First-principles data

compound & space group & method & result \\
\hline
Pt1 Se4 Y5 & No. 139 & DFT-r2SCAN & states at Fermi level with spin-orbit coupling 0.45 per eV per atom \\
Bi1 Mg2 Pt9 & No. 123 & DFT-r2SCAN & states at Fermi level with spin-orbit coupling 0.64 per eV per atom \\
Ba1 Pt4 Sn4 & No. 86 & DFT-r2SCAN & states at Fermi level with spin-orbit coupling 0.34 per eV per atom \\
Bi1 Sb3 & No. 25 & r2SCAN+rVV10 & states at Fermi level with spin-orbit coupling 0.08 per eV per atom \\
Ti2MnIr2CuGa2 & P-4m2 & DFT-r2SCAN & states at Fermi level with spin-orbit coupling 0.29 per eV per atom \\
B1 Bi2 Nb4 & No. 87 & DFT-r2SCAN & states at Fermi level with spin-orbit coupling 0.33 per eV per atom \\
Ba2 In2 P1 Sb2 & No. 2 & r2SCAN+rVV10 & states at Fermi level with spin-orbit coupling 0.22 per eV per atom \\
Ca5 Pt2 & No. 15 & DFT-r2SCAN & states at Fermi level with spin-orbit coupling 0.56 per eV per atom; cohesive energy with spin-orbit coupling 3.67 eV/atom \\
NbPd3Pt4 & I4/mmm & DFT-r2SCAN & states at Fermi level with spin-orbit coupling 0.72 per eV per atom \\
Hf1 Ir1 Mo1 Ta1 & No. 216 & DFT-r2SCAN & states at Fermi level with spin-orbit coupling 0.18 per eV per atom \\
Rh4Sn3As & Pm & DFT-r2SCAN & states at Fermi level with spin-orbit coupling 0.48 per eV per atom \\
Al1 Cu1 Pt1 Zn1 & No. 216 & DFT-r2SCAN & states at Fermi level with spin-orbit coupling 0.27 per eV per atom; cohesive energy with spin-orbit coupling 4.07 eV/atom \\
RhPtZn & Cm & DFT-r2SCAN & states at Fermi level with spin-orbit coupling 0.53 per eV per atom; cohesive energy with spin-orbit coupling 4.29 eV/atom \\
Mo5 Ta3 & No. 71 & DFT-r2SCAN & states at Fermi level with spin-orbit coupling 0.46 per eV per atom \\
B2 Hf2 Mo1 Ru5 & No. 127 & DFT-r2SCAN & states at Fermi level with spin-orbit coupling 0.22 per eV per atom \\
Sc6As2PTe3 & C2/m & DFT-r2SCAN & states at Fermi level with spin-orbit coupling 0.42 per eV per atom \\
Hf4 N8 Zr3 & No. 12 & DFT-r2SCAN & states at Fermi level with spin-orbit coupling 0.21 per eV per atom; cohesive energy with spin-orbit coupling 7.16 eV/atom \\
Mn1 Pt5 & No. 12 & DFT-r2SCAN & states at Fermi level with spin-orbit coupling 1.02 per eV per atom; cohesive energy with spin-orbit coupling 5.13 eV/atom \\
Al1 Nb14 Sn1 & No. 123 & DFT-r2SCAN & states at Fermi level with spin-orbit coupling 0.98 per eV per atom \\
Mn6 Ti5 W1 & No. 65 & DFT-r2SCAN & states at Fermi level with spin-orbit coupling 0.73 per eV per atom; cohesive energy with spin-orbit coupling 4.28 eV/atom \\
Al1 Ge1 W1 & No. 22 & DFT-r2SCAN & states at Fermi level with spin-orbit coupling 0.43 per eV per atom \\
Ga5 Ir4 Pt1 & No. 123 & DFT-r2SCAN & states at Fermi level with spin-orbit coupling 0.22 per eV per atom \\
Au6 Pd1 V1 & No. 123 & DFT-r2SCAN & states at Fermi level with spin-orbit coupling 0.61 per eV per atom \\
Rb1 Te2 V1 & No. 15 & r2SCAN+rVV10 & states at Fermi level with spin-orbit coupling 0.15 per eV per atom \\
Ca5Pt4 & C2/m & DFT-r2SCAN & states at Fermi level with spin-orbit coupling 0.28 per eV per atom; cohesive energy with spin-orbit coupling 4.31 eV/atom \\
Cs1 Ir1 Rh1 Sb2 & No. 119 & r2SCAN+rVV10 & states at Fermi level with spin-orbit coupling 0.28 per eV per atom \\
Co1 Ir2 O8 Ru1 & No. 65 & r2SCAN+U & states at Fermi level with spin-orbit coupling 0.32 per eV per atom \\
Pt1 Rh3 Sb4 Sr2 & No. 115 & DFT-r2SCAN & states at Fermi level with spin-orbit coupling 0.50 per eV per atom \\
PdPtCuIn & F-43m & DFT-r2SCAN & states at Fermi level with spin-orbit coupling 0.39 per eV per atom \\
AgSb2As & P4mm & DFT-r2SCAN & states at Fermi level with spin-orbit coupling 0.36 per eV per atom \\
B8 Ir4 Nb3 V5 & No. 6 & DFT-r2SCAN & states at Fermi level with spin-orbit coupling 0.51 per eV per atom; cohesive energy with spin-orbit coupling 6.62 eV/atom \\
Ir1 Zn6 Zr2 & No. 164 & DFT-r2SCAN & states at Fermi level with spin-orbit coupling 0.38 per eV per atom; cohesive energy with spin-orbit coupling 3.28 eV/atom \\